rev-vdW-DF2 + harmonic transition-state theory gives outward migration of N at the FM Ni(111) surface (2 N* per cell, areal density 4.2 nm⁻², weakest-binding N emerging from its minimum-energy site ≤ 2.15 Å deep to its minimum-energy surface site, other N* staying adsorbed) (remark: not checked against measurements; the saddle leads to a state with another adatom moved) a base-10 logarithm of the rate constant in s⁻¹ at 200 °C of 8.2, a base-10 logarithm of the rate constant in s⁻¹ at 300 °C of 9.1 and a base-10 logarithm of the rate constant in s⁻¹ at 400 °C of 9.7.

r2SCAN+rVV10 + harmonic transition-state theory on rescaled rev-vdW-DF2 geometries and vibrations predicts that C in-diffusion at the ferromagnetic Co(0001) surface (2.1 C nm⁻², initial state: lowest-energy site ≤ 2.15 Å deep, final state: lowest-energy site 2.15–4.3 Å deep) (remark: the same calculation in rev-vdW-DF2 missed its lab check; a lower route may have been missed) has a base-10 logarithm of the rate constant in s⁻¹ at 200 °C of -7.3, a base-10 logarithm of the rate constant in s⁻¹ at 300 °C of -3.7 and a base-10 logarithm of the rate constant in s⁻¹ at 400 °C of -1.2.

BEEF-vdW + harmonic transition-state theory on rescaled rev-vdW-DF2 geometries and vibrations gives inward diffusion of H at the Ti(0001) surface (1.9 H atoms/nm², from its most stable site up to 2.15 Å deep to that 2.15 to 4.3 Å deep, no tunneling) (remark: the same calculation in rev-vdW-DF2 missed its lab check; magnetic, but relaxed without spin) a base-10 logarithm of the rate constant in s⁻¹ at 200 °C of 8.2, a base-10 logarithm of the rate constant in s⁻¹ at 300 °C of 9.0 and a base-10 logarithm of the rate constant in s⁻¹ at 400 °C of 9.7.

rev-vdW-DF2 + harmonic transition-state theory gives inward diffusion of S at the Al/Rh-terminated RhAl(110) surface (1.3 S atoms/nm², from its most stable site on the surface to that 2.15 to 4.3 Å deep) (remark: not checked against measurements; the saddle leads to a state with a displaced host atom) a base-10 logarithm of the rate constant in s⁻¹ at 200 °C of -53.7, a base-10 logarithm of the rate constant in s⁻¹ at 300 °C of -42.1 and a base-10 logarithm of the rate constant in s⁻¹ at 400 °C of -34.0.

transition-state theory on r2SCAN+rVV10 predicts that the reaction Si-O + HBr → Si-Br + H-O of one molecule with one Si-O bond in BPSG dielectric containing three boron and two phosphorus atoms per 14 silicon atoms (represented by Si₂₈B₆P₄O₇₅) (single reaction site chosen for low E_product, 1.6 Å bond, first shell of attacked Si: 4 O, of leaving O: 1 B and 1 Si, θ(Si–O–B) = 140°) (remark: not checked against measurements; the glass is a bond-switching model; may be several orders of magnitude too high; rough, as the saddle's unstable mode wasn't resolved; no tunnelling or back reaction) has a log10 of the rate constant in s⁻¹ from the pre-reaction complex at 25 °C of -20.0 and a reaction rate per bond at 25 °C in equilibrium with a gas reservoir at 1 bar (log10 of the value in s⁻¹) of -22.2.

rev-vdW-DF2 + harmonic transition-state theory predicts that outward diffusion of O at the Si/Ti-terminated C54-TiSi₂(131) surface (axes a < b < c, the most weakly bound atom of an adsorbed layer of 5.4 O atoms/nm² (4 per cell), with the others left on the surface, from its most stable site 2.15 to 4.3 Å deep to that up to 2.15 Å deep) (remark: not checked against measurements) has a base-10 logarithm of the rate constant in s⁻¹ at 200 °C of 12.3, a base-10 logarithm of the rate constant in s⁻¹ at 300 °C of 12.4 and a base-10 logarithm of the rate constant in s⁻¹ at 400 °C of 12.5.

RPBE + harmonic transition-state theory on rescaled rev-vdW-DF2 geometries and vibrations gives the outward H diffusion step at the TiSi(210) surface terminated by Si and Ti (axes b < c < a, 1.0 H atoms/nm², from its most stable site up to 2.15 Å deep to that on the surface, no tunneling) (remark: not checked against measurements) a base-10 logarithm of the rate constant in s⁻¹ at 200 °C of 8.9, a base-10 logarithm of the rate constant in s⁻¹ at 300 °C of 9.7 and a base-10 logarithm of the rate constant in s⁻¹ at 400 °C of 10.2.

transition-state theory on CCSD(T)//PBE0-D3(BJ) with Lindemann falloff predicts that the gas-phase reaction Zn(C2H5)2 → ZnH(C2H5) + C2H4 (remark: the same calculation in ωB97M-V missed its lab check on main-group rates) has a log10(k_uni/s⁻¹) at 300 °C, 100 Pa N₂ buffer gas of -4.7.

RPBE + harmonic transition-state theory on rescaled rev-vdW-DF2 geometries and vibrations gives N penetration into Ru(10-10) (initial state: most stable surface site, final state: most stable subsurface site down to 2.15 Å, moving atom: the most weakly adsorbed of 7 N per cell (10.1 nm⁻²), others remain adsorbed) (remark: not checked against measurements; metastable, as a structure with two adatoms bonded lies lower; the saddle leads to a state with another adatom moved) a base-10 logarithm of the rate constant in s⁻¹ at 200 °C of 3.9, a base-10 logarithm of the rate constant in s⁻¹ at 300 °C of 5.5 and a base-10 logarithm of the rate constant in s⁻¹ at 400 °C of 6.6.

RPBE + harmonic transition-state theory on rescaled rev-vdW-DF2 geometries and vibrations gives N penetration into Rh(100) (initial state: most stable surface site, final state: most stable subsurface site down to 2.15 Å, moving atom: the most weakly adsorbed of 3 N per cell (5.2 nm⁻²), others remain adsorbed) (remark: not checked against measurements) a base-10 logarithm of the rate constant in s⁻¹ at 200 °C of -2.1, a base-10 logarithm of the rate constant in s⁻¹ at 300 °C of 0.4 and a base-10 logarithm of the rate constant in s⁻¹ at 400 °C of 2.2.

transition-state theory on r2SCAN+rVV10 gives the reaction Si-O + H2S → Si-SH + H-O of one molecule with one Si-O bond in amorphous Si2N2O (at one 1.61 Å bond picked as typical, with the attacked Si bonded to 1 O and 3 N, and the leaving O to 2 Si at an angle of 163° to the bond) (remark: not checked against measurements; a learned potential made the glass; other bonds change too; may be several orders of magnitude too high; the highest of 2 saddles; includes the molecule's move from another atom, where it may react more easily; a higher saddle may lie on the way; no tunnelling or back reaction) a log10 of the rate constant in s⁻¹ from the pre-reaction complex at 25 °C of -32.3.

rev-vdW-DF2 + harmonic transition-state theory predicts that N diffusion into the Al/Ru-terminated RuAl(110) surface (1.3 N nm⁻², initial state: lowest-energy site ≤ 2.15 Å deep, final state: lowest-energy site 2.15–4.3 Å deep) (remark: not checked against measurements) has a base-10 logarithm of the rate constant in s⁻¹ at 200 °C of -2.2, a base-10 logarithm of the rate constant in s⁻¹ at 300 °C of 0.5 and a base-10 logarithm of the rate constant in s⁻¹ at 400 °C of 2.4.

BEEF-vdW + harmonic transition-state theory on rescaled rev-vdW-DF2 geometries and vibrations gives outward diffusion of F at the Ni/Si-terminated NiSi(111) surface (axes b < a < c, the most weakly bound atom of an adsorbed layer of 5.2 F atoms/nm² (4 per cell), with the others left on the surface, from its most stable site up to 2.15 Å deep to that on the surface) (remark: not checked against measurements; metastable, as a structure with another adatom moved lies lower; a whole plane shifted sideways, so it may depend on the slab's size; the saddle leads to a state with another adatom moved) a base-10 logarithm of the rate constant in s⁻¹ at 200 °C of 10.5, a base-10 logarithm of the rate constant in s⁻¹ at 300 °C of 10.9 and a base-10 logarithm of the rate constant in s⁻¹ at 400 °C of 11.2.

r2SCAN+rVV10 + harmonic transition-state theory on rescaled rev-vdW-DF2 geometries and vibrations predicts that outward B diffusion at PtSi(011) (Si-terminated) (b < a < c setting, B coverage 1.3 nm⁻², lowest-energy site ≤ 2.37 Å deep → lowest-energy surface site) (remark: not checked against measurements; a host atom moved far off its site; a lower route may have been missed; the saddle leads to a state with a displaced host atom) has a base-10 logarithm of the rate constant in s⁻¹ at 200 °C of 5.2, a base-10 logarithm of the rate constant in s⁻¹ at 300 °C of 6.6 and a base-10 logarithm of the rate constant in s⁻¹ at 400 °C of 7.6.

transition-state theory on r2SCAN+rVV10 predicts that the reaction Si-Si + H2S → Si-SH + H-Si of one molecule with one Si-Si bond in amorphous Si:H at 10 at.% H concentration (cell composition H₁₂Si₁₀₈) (bond length 2.29 Å at one typical site, Si under attack bonded to 1 H and 3 Si, leaving Si to 4 Si, inclined 103°, 113° and 123° to the bond) (remark: not checked against measurements; a learned potential made the glass; may be several orders of magnitude too high; the attacked bond doesn't fully break; no tunnelling or back reaction) has a log10 of the rate constant in s⁻¹ from the pre-reaction complex at 25 °C of -9.8.

transition-state theory on r2SCAN+rVV10 predicts that the reaction Si-H + H2 → Si-H + H2 of one molecule with one Si-H bond in silicon-rich amorphous SiN:H containing 13 at.% hydrogen (modeled as Si₅₂N₅₆H₁₆) (at one 1.5 Å bond picked for a low transition state, with the attacked Si bonded to 1 H, 1 N and 2 Si, and the leaving H to 1 Si) (remark: not checked against measurements; the glass is a bond-switching model; may be several orders of magnitude too high; a higher saddle may lie on the way; no tunnelling or back reaction) has a log10 of the rate constant in s⁻¹ from the pre-reaction complex at 25 °C of -1.4 and a reaction rate per bond at 25 °C in equilibrium with a gas reservoir at 1 bar (log10 of the value in s⁻¹) of -33.0.